Computed values

gaseous SF6, name: sulfur hexafluoride; binary-encounter-Bethe (BEB) theory on G0W0 levels//ωB97X-D3(BJ) (remark: not checked against measurements); total electron ionization cross section at 500 eV 5.82 Å²; total electron ionization cross section at 1000 eV 3.74 Å²
mono-H-terminated Ge(111), one H per top-layer Ge, etch step (*Ge)GeCl3 + Cl(g) → *Ge• + GeCl4(g) (Cl• breaking the last Ge-Ge back bond), cell area 1.25 nm²; RPBE//r2SCAN+rVV10 (remark: r2SCAN+rVV10 missed its lab check on barriers; a barrierless path may exist; any barrier to the etchant's arrival is left out; its electronic state is in doubt; semilocal DFT tends to lower or remove radicals' barriers; the saddle covers only a later part of the step; without the halogen atom's spin-orbit coupling); ETS − E_separated reactants -1.25 eV
vitreous Nb2O5, reaction Nb-O + CH3OH → Nb-OCH3 + H-O of one molecule with one Nb-O bond, with the unreacted molecule near a typical 2.05 Å bond between the Nb to be attacked (7 O neighbors) and the leaving O (2 Nb neighbors, bond angle 110°); r2SCAN+rVV10 (remark: a learned potential made the glass; other bonds change too); net Bader charge of the niobium atom under attack 2.84 e; Bader charge of the leaving oxygen -1.05 e; Bader charge on the O atom of the molecule -1.18 e; transferred-H Bader charge 0.65 e
an O vacancy with added 2 H near the interface of amorphous Al2O3 on ZnO(11-20), 0.5 Å into the ZnO from interface 1; TASK (remark: one site in one model; one charge is only metastable; the same calculation in HSE06 missed its lab check); energy of the +2/+1 transition level relative to the valence-band edge of ZnO 4.62 eV; energy of the +2/0 transition level relative to the valence-band edge of ZnO 2.23 eV; energy of the +1/0 transition level relative to the valence-band edge of ZnO -0.16 eV
pristine Co(0001), C atom (bonded to H and 2 C, and to 2 Co of the surface; one of 2 alike) of intact adsorbed (benzene)(1,3-cyclohexadiene)ruthenium, adsorption density 1.19 nm⁻²; r2SCAN on r2SCAN+rVV10 geometries (remark: partly dissociated, with a bond stretched by over 18%); ground-state QTAIM charge of C -0.28 e; Bader charge of C with the core hole (hole charge included) -1.18 e; increase in the adsorbate's Bader electron population with the core hole (an overestimate of the charge transfer) 0.91
reaction IrCp(CO)* → Ir(CO)* + (Cp)* on Ir(100); harmonic transition-state theory on RPBE//rev-vdW-DF2 (remark: an adsorbate's ring lies on the surface, and has nearly left its metal); log10 of the forward rate constant in s⁻¹ at 200 °C 4.2; log10 of the forward rate constant in s⁻¹ at 300 °C 5.9; log10 of the forward rate constant in s⁻¹ at 400 °C 7.1
Al–N bond cleavage in AlCl2(H2O)-NHAl(OH)2(H2O) (a cluster model of AlN) by H3PO4 in aqueous solution, pathway with the entering group first bound to the metal, at 1 M etchant with 3 more explicit waters; LC-ωPBE-D3(BJ)/SMD//B3LYP-D4 (remark: this method missed its lab check; the metal has fewer neighbors than in many solids, so may react far more easily than its film; the metal may hold too few waters; ωB97M-V's barriers on metals are below measured ones; forms with a further bridge, which can be much lower, were left out); maximum Gibbs energy rise from the reactants or any minimum to a later transition state at 25 °C 59.9 kJ mol⁻¹; decadic logarithm of the Eyring–Polanyi rate per bond in s⁻¹ at 25 °C with etchant at 1 mol dm⁻³ 2.3
vitreous MgSiO3, one Ne atom, at one cell's bottleneck, in a ring of 2 Mg, 3 Si and 5 O atoms, centred 2.03 Å from the nearest atom of the undisturbed glass, closest contact Ne to O 2.31 Å; r2SCAN+rVV10 (remark: a learned potential made the glass; bonds of the glass change); length of the activated jump 6.5 Å; largest shift in position of a glass atom from before to after the hop 0.5 Å; activation energy for that single hop out of the shallower well (coarser computational settings) 0.81 eV; energy barrier for that single jump from its lower-energy side at coarser settings 1.35 eV
perovskite-phase SrZrO3 with 2 yttrium substituted for zirconium and 1 oxygen vacancy for every 8 formula units, unstressed, most stable arrangement identified, Pm space group, pseudo-cubic notation with a ≤ b ≤ c; DFT-PBEsol (remark: not checked against measurements; includes local shifts around the defects); mean polar off-centring of zirconium along the a axis 0.000 Å; mean polar off-centring of zirconium along the b axis 0.025 Å; polar displacement parallel to c averaged over zirconium sites 0.030 Å
aqueous [Ca(H2SiO4)(H2O)6], capped octahedral, singlet, ligand bound by 1 O, protonated at O ×2; ligand, in any protonation state: silicate; ωB97M-V/SMD//B3LYP-D4 with no outer waters; WBI between Ca and the ligand's donor O 0.06; minimum calcium–water Wiberg bond index 0.04; maximum Ca–OH₂ Wiberg bond index 0.07
second transition state in the aqueous cleavage of the Si-O bond of Si(OH)2-O in the ring Si(OH)2O(SiH2O)2 (a cluster model of strained SiO2) by HF with HCl, 3 further explicit waters, etchant at 1 mol/L, its parts already together, associative path; at this point: H transfer; ωB97M-V/SMD//B3LYP-D4 (remark: the vibrations don't confirm a saddle); bond order (Wiberg) of the Si–O linkage to the departing fragment 0.52; IAO charge on the central Si atom 1.93 e; IAO charge on the leaving O -1.01 e
wurtzite AlN (P63mc), Cr on Al's site, charge +1, spin 1, about C3v symmetry, nucleus: Al with 4 N at 1.88 to 1.93 Å, 3.11 Å from the atom with the most spin, mean of 3 alike; r2SCAN on HSE06 geometries (remark: the isotropic part lacks core polarization); ²⁷Al isotropic hyperfine coupling constant 6.05 MHz; ²⁷Al anisotropic hyperfine constant b (A∥ = a + 2b) 0.90 MHz
bare amorphous Al2O3, surface Al atom (bonded to 5 O; 2.5 Å below the adsorbate-free surface's top heavy atom) beside intact adsorbed RuCp2, coverage 0.90 per nm²; HSE06 ΔSCF on r2SCAN+rVV10 geometries (remark: its lab check passed, but had no case like this; one small patch, and a learned potential made the glass; a bond of the surface opens); Al 2p3/2 relative binding energy (substrate line set to zero) 0.18 eV
rs-AlN with 25 cation% Ca and 25 cation% Sn, cell and ions relaxed to zero stress, single Al24Ca12Sn12N48 SQS cell; DFT (r2SCAN) (remark: the same calculation in r2SCAN+rVV10 missed its lab check); energy relative to the wurtzite phase 244.7 meV per formula unit
amorphous oxide with a metal composition of In:Ga:Zn = 2:3:1, O atom (bonded to 1 In and 2 Ga; 3.12 Å from the defect) at interstitial H (charge +1; as a hydroxyl; nearest metals Ga at 2.4 Å, Ga at 2.7 Å, Ga at 2.7 Å, Ga at 3.4 Å and In at 3.5 Å); DFT (r2SCAN) (remark: such values missed their lab check; a learned potential made the glass; the sign means little, as η is near 1); C_Q(¹⁷O) 3.62 MHz; ηQ 0.90
bare Mo(110), ordered monolayer of the carboxylic acid C7H5F9O2 (R-COOH → RCOO* + ½ H2, R = 1H,1H,2H,2H-perfluorohexyl); rev-vdW-DF2 (remark: this kind of calculation missed its lab check; at one density or more, a carboxylate has bent over, and binds through its carbon too); grafting density σ with minimum energy per molecule (σ = 2.38, 2.86 or 3.58) 2.38 molecules/nm²
hydroxylated monoclinic ZrO2(001) with a bridging OH coverage of 7.5 per nm², in which 1.9 OH per nm² have been replaced by F, cell area 1.07 nm²; r2SCAN+rVV10 (remark: from a provisional projection); initial mean ICOHP of intact Zr–O backbonds, surface Zr later bonded to 1 added F -4.35 eV; ⟨ICOHP⟩ of intact Zr–O backbonds, after modification, surface Zr with 1 added F -4.41 eV
dissociation of adsorbed Si2H6 into 2 adsorbed SiH3 on Ru(0001) at a Cl precoverage of 5.9 nm⁻², A = 1.02 nm²; harmonic transition-state theory on RPBE//rev-vdW-DF2 (remark: the barrier may be too low, as DFT didn't follow the whole path); log10 of the reverse reaction rate per site in s⁻¹ at unit coverages and 300 °C -0.6; log10 of the probability of reaction per impinging gas molecule at 300 °C, provided the layer does not block it -0.1
wurtzite GaN (P63mc), Ge on Ga's site next to Li on Ga's site, in its lowest form at each charge; DD-r2SCAN (remark: not checked against measurements); lowest principal value of the defect elastic dipole, q = +1, Fermi energy at the valence-band maximum (expansion positive) -0.4 eV; P2 (principal elastic dipole components ordered P1 ≤ P2 ≤ P3, positive = expansive), q = +1, EF = E_VBM 3.3 eV; most positive principal value of the elastic dipole tensor for charge state +1, Fermi level pinned at the VBM (positive for an expansive defect) 6.9 eV
quartz-type GeO2, complex formed by a H interstitial and F substituting for O, charge +1, spin 1/2, about C1 symmetry, nucleus: O with 2 Ge at 1.75 to 1.76 Å, 1.76 Å from the atom with the most spin; PBEsol on HSE06 geometries (remark: this charge is never the stable one); ¹⁷O A_iso -40.3 MHz; ¹⁷O anisotropic HFCC A_aniso (A∥ = A_iso + 2A_aniso) -19.1 MHz; ¹⁷O quadrupole coupling constant -6.49 MHz; spin-up minus spin-down electron count in the atom's Voronoi cell 0.113 electrons
one Ag atom adsorbed on a monolayer of h-BN; rev-vdW-DF2 (remark: the same calculation in r2SCAN+rVV10 missed its lab check on barriers; the search for paths was incomplete; the saddle is unconfirmed); lowest hopping diffusion barrier 0.003 eV
(101) surface of α-cristobalite SiO2 with a single-silanol density of 4.9 nm⁻², etch step (*NH)SiF(CH3)2 + HCl(g) → *NH2 + SiClF(CH3)2(g) (HCl breaking the last Si-N back bond), in-plane cell area of 1.63 nm²; r2SCAN+rVV10; zero-point energy correction to the reaction energy from separated reactants to separated products 0.11 eV
surface reaction cyclo[CH2CH2CH2CH2CH](ads) → cyclo[CH2CH2CH2CHCH](ads) + H(ads) on RuAl(110) with mixed Al/Ru termination; rev-vdW-DF2; breaking C-H bond distance at the TS 1.51 Å; magnitude of the TS imaginary frequency with the slab atoms held fixed 749 1/cm; q_ads(TS), net Bader charge -0.34 e; ΔE_ZPE‡ for the forward reaction -0.09 eV
rutile SnO2 (P4_2/mnm), complex formed by Nb substituting for Sn and In substituting for Sn, charge +1, spin 1/2, about Cs symmetry, nucleus: Nb with 6 O at 1.90 to 2.05 Å, part of the defect, 5.02 Å from the atom with the most spin; DD-PBE0 on HSE06 geometries (remark: not checked against measurements); ⁹³Nb quadrupolar coupling constant (CQ) 36.2 MHz
HfZrO4 (Pc), Al on Hf's site next to N on O's site, polar orthorhombic phase, Hf and Zr in alternate (001) planes, charge +1, spin 1/2, on the O site with 2 Hf and 1 Zr at a mean 2.11 Å, about C1 symmetry, nucleus: Hf with 7 O at 2.08 to 2.29 Å, 3.13 Å from the atom with the most spin; DD-PBE0 on HSE06 geometries; spin-up minus spin-down electron count in the atom's Voronoi cell 0.008 electrons
ordered AlSb0.75As0.25 (P-43m), S substituting for As, alloy with an ordered atomic arrangement; r2SCAN+rVV10 with HSE06 band edges (remark: this method missed its lab check); highest stable charge q 1 e; lowest stable defect charge state 0.00 e
the reaction 2 MoOCl4(g) + 9/2 H2(g) + NH3(g) → Mo2N(s) + 8 HCl(g) + 2 H2O(g); rev-vdW-DF2 (remark: this method missed its lab check, putting depositions too far uphill); reaction energy (electronic) 1.30 eV; ΔG_rxn (200 °C, each gas at 1 bar) -0.48 eV; ΔG_rxn (300 °C, each gas at 1 bar) -0.86 eV; ΔG_rxn (400 °C, each gas at 1 bar) -1.24 eV
Pd3 cluster adsorbed on clean RuO2(110), most stable structure located, not reacted with the substrate; r2SCAN+rVV10 (remark: this method missed its lab check; the slab's magnetism may be an artefact; a cluster changed between flat and heaped in this method); binding energy per atom relative to isolated adatoms (positive = bound) 0.55 eV; adatom detachment energy (one atom, final state an isolated adatom) 1.04 eV; Eb/n relative to isolated gas-phase atoms (positive = bound) 3.16 eV
baddeleyite-type HfO2, Mn substituting for Hf, defect conc. 1E20/cm3, q = -2, 5 unpaired e⁻, excl. free-carrier scattering; HSE06 (partly with r2SCAN force constants) + T-matrix and Boltzmann transport (remark: the same calculation in r2SCAN missed its lab check on dopants that give free carriers; the defect's scattering is probably a little low; leaves out scattering by the defect's spin or reorientation; the host's anharmonic force constants fit less well than usual); avg. phonon-defect scattering rate (ΔIFC only, f = 1.5 THz) 3.6 ns⁻¹; avg. phonon-defect scattering rate (ΔIFC only, f = 2 THz) 22 ns⁻¹; avg. phonon-defect scattering rate (ΔIFC only, f = 3 THz) 81 ns⁻¹; avg. phonon-defect scattering rate (ΔIFC only, f = 4 THz) 60 ns⁻¹; avg. phonon-defect scattering rate (ΔIFC only, f = 6 THz) 83 ns⁻¹; avg. phonon-defect scattering rate (ΔIFC only, f = 8 THz) 86 ns⁻¹
Cu on the Si site at the tetragonal WSi2(110)/Si-terminated 3C-SiC(111) coincidence interface, A = 0.71 nm² per solute, coincidence lattice of 4:9 surface meshes, azimuthal rotation 0.2°, SiC strained by -1.7% and -2.5%; DFT (r2SCAN) (remark: not checked against measurements; an idealized interface, with no sites tried inside the SiC); ΔE_seg for the lowest-energy segregation site, bulk WSi2 substitutional reference (negative = attractive) 0.14 eV
reaction 2 Ni(CH2CHCH2)2(g) + 13/2 [AlH(CH3)2]2(g) → Ni2Al3(s) + 4 Al(CH2CHCH2)(CH3)2(g) + 6 Al(CH3)3(g) + 13/2 H2(g); optB88-vdW//rev-vdW-DF2 (remark: this method missed its lab check, putting depositions too far uphill); reaction energy (electronic) 0.02 eV; ΔG_rxn (200 °C, each gas at 1 bar) -5.78 eV; ΔG_rxn (300 °C, each gas at 1 bar) -6.90 eV; ΔG_rxn (400 °C, each gas at 1 bar) -8.03 eV
Si0.75Ge0.25(001)/SiO2 heterostructure with the Si0.75Ge0.25 epitaxially strained to Si, Si atom (bonded to 4 Si at 2.34 to 2.63 Å; 2.1 Å from the defect's centre; 3.5 Å into the Si0.75Ge0.25 from the interface) at a Ge vacancy (charge 0; 2.1 Å into the Si0.75Ge0.25 from the interface) in a stack; r2SCAN ΔSCF on HSE06 geometries (remark: atoms' shifts narrowly missed their lab check; one small model of the interface; the alloy is an ordered stand-in; the frozen core made Si's shifts 12% too large in test molecules); EB(Si 2p, with defect) − EB(Si 2p, same atom without defect) -0.47 eV